First-principles data

Formula	Symmetry	Theory	Result
Ca2Pd4InAs3	P-4m2	DFT (r2SCAN)	unscreened Drude plasma energy 4.15 eV; minimum principal-axis bare plasma energy ħω_p,min 3.80 eV; energy of the lowest-lying plasmon 13.61 eV; LSPR quality factor −ε′/ε″ (λ = 633 nm) 0.70; solar absorptivity of the opaque material 41 %; daylight transmittance of a 10 nm film 48 %
Mg3Zn3Al8	Immm	DFT (r2SCAN)	stiffness coefficient c44 29.8 GPa; stiffness coefficient c55 22.8 GPa; stiffness coefficient c66 29.5 GPa
Rb2Ga2Sb2Se	C2/m	r2SCAN+rVV10 shifted to the HSE06 gap	refractive index n along [010] at λ = 589 nm 3.26; refractive index (589 nm, nearly ⊥ ab plane) 3.14; RI at 589 nm (vibration direction 6° from a) 3.56
C9H11CuNO3	P-1	r2SCAN+rVV10	mean net atomic charge of N from Bader analysis -1.33 e; mean net atomic charge of H from Bader analysis 0.06 e; mean net atomic charge of Cu from Bader analysis 1.16 e; mean net atomic charge of C from Bader analysis 0.35 e; mean net atomic charge of O from Bader analysis -1.22 e